Simulation summary

Compound	Space group	System	Theory	Remark	Result
MnB<sub>4</sub>O<sub>7</sub>(100)	Cmcm	top layer O, then B	r2SCAN+U	-	filled surface-state position with respect to the VB maximum 0.63 eV; tensile surface stress τ averaged over in-plane directions 2.3 N/m
Cs2SiAs2	Ibam	(010) surface, ending in Cs over As, from the bulk band edges	r2SCAN+rVV10	-	valence band maximum below the vacuum level 2.1 eV
MgLi<sub>2</sub>Br<sub>4</sub>(201)	Cmmm	top layer MgLi2Br4, then MgLi2Br4	r2SCAN	-	tensile surface stress τ averaged over in-plane directions 0.4 N/m
IrRhMo<sub>2</sub>(010)	Pmm2	top layer MoRh, then MoIr	r2SCAN	-	workfunction 4.6 eV
Zr<sub>8</sub>ON<sub>2</sub>(100)	C2/m	top layer Zr, then Zr<sub>3</sub>N	r2SCAN	-	outward shift δz of outer Zr atoms with respect to mid-slab -0.04 Å
Al<sub>8</sub>Cu<sub>4</sub>Np(110)	I4/mmm	top layer a half-occupied layer of Cu, then 2 Al	r2SCAN	-	outward shift δz of outer Cu atoms with respect to mid-slab -0.48 Å
alpha-Ge<sub>3</sub>N<sub>4</sub>	-	native N interstitial (N<sub>i</sub>)	r2SCAN with HSE06 band edges	further charges may be stable	zero-phonon transition energy for hole capture by the q = -1 defect 2.34 eV; relaxation energy for hole capture in charge state -1 1.07 eV; mean phonon energy of the q → q + 1 hole-capture transition with q = -1 71 meV; lower bound on the electron–phonon coupling strength (Huang–Rhys S) for hole capture at defect charge -1 15.1; classical barrier height E<sub>b</sub> for nonradiative h⁺ capture at q = -1 0.37 eV; photoluminescence peak energy for radiative recombination of a valence-band hole with the defect in charge state -1 1.26 eV
Sc<sub>2</sub>YN<sub>3</sub>	P-3m1	Zr at the Sc position (ZrSc), in the growth that favours it most	r2SCAN with HSE06 band edges	Its formation energy is below zero at every Fermi level, so either the crystal takes up this defect in bulk, or a competing phase that would limit it isn't listed	formation energy with the Fermi level at midgap -1.00 eV
Ba<sub>7</sub>NbB<sub>6</sub>O<sub>18</sub>(3-2-12)	R-3	top layer O, then 2 O, from the bulk band edges	r2SCAN	-	valence band maximum below the vacuum level 2.7 eV
GaAu<sub>2</sub>Mg(0001)	P6<sub>3</sub>/mmc	top layer Mg, then Au	r2SCAN	-	workfunction 3.3 eV
GaInN<sub>2</sub>	Pmc2<sub>1</sub>	native N interstitial (N<sub>i</sub>)	r2SCAN with HSE06 band edges	-	number of unpaired electrons (q = +2) 1; number of unpaired electrons (q = +1) 2; number of unpaired electrons (q = 0) 1
Ag<sub>2</sub>GeTeS<sub>2</sub>	Imm2	F at the Te position (FTe)	r2SCAN+rVV10 with HSE06 band edges	-	ZPL of the conduction-band-to-defect transition (initial charge state +1) 0.59 eV; relaxation energy E<sub>rel</sub> (electron capture, initial charge +1) 0.76 eV; average phonon energy ⟨ħω⟩ for electron trapping at a defect of charge +1 16 meV; lower-bound Huang-Rhys factor for capture of an electron by the defect with charge +1 46.7; classical barrier for nonradiative electron capture in the +1 charge state 0.01 eV
stannite ZnCu<sub>2</sub>SiS<sub>4</sub>	-	Si-on-Zn antisite defect (SiZn)	HSE06	-	trap level E<sub>t</sub> − E<sub>v</sub> (+/2+) 0.85 eV; trap depth E<sub>c</sub> − E<sub>t</sub> (+/2+) 1.70 eV; trap level E<sub>t</sub> − E<sub>v</sub> (0/+) 1.05 eV; trap depth E<sub>c</sub> − E<sub>t</sub> (0/+) 1.50 eV; trap level E<sub>t</sub> − E<sub>v</sub> (-/0) 2.29 eV; trap depth E<sub>c</sub> − E<sub>t</sub> (-/0) 0.26 eV
Bi<sub>2</sub>SiO<sub>5</sub>	Cmc2<sub>1</sub>	Bi vacancy (VBi)	r2SCAN with HSE06 band edges	further charges may be stable	trap level E<sub>t</sub> − E<sub>v</sub> (2+/3+) 0.08 eV; trap depth E<sub>c</sub> − E<sub>t</sub> (2+/3+) 3.94 eV; trap level E<sub>t</sub> − E<sub>v</sub> (+/2+) 0.90 eV; trap depth E<sub>c</sub> − E<sub>t</sub> (+/2+) 3.12 eV; trap level E<sub>t</sub> − E<sub>v</sub> (3-/+) 1.22 eV; trap depth E<sub>c</sub> − E<sub>t</sub> (3-/+) 2.81 eV
(Y<sub>x</sub>In<sub>1−x</sub>)<sub>2</sub>O<sub>3</sub> (x = 0.75)	Ia-3	random alloy	r2SCAN	-	volume 14 Å³ per atom
TiZrBa<sub>2</sub>O<sub>6</sub>	Fm-3m	Mn at the Zr position (MnZr)	HSE06	-	trap level E<sub>t</sub> − E<sub>v</sub> (+/3+) 0.68 eV; trap depth E<sub>c</sub> − E<sub>t</sub> (+/3+) 3.19 eV; trap level E<sub>t</sub> − E<sub>v</sub> (0/+) 0.74 eV; trap depth E<sub>c</sub> − E<sub>t</sub> (0/+) 3.13 eV; trap level E<sub>t</sub> − E<sub>v</sub> (-/0) 1.64 eV; trap depth E<sub>c</sub> − E<sub>t</sub> (-/0) 2.22 eV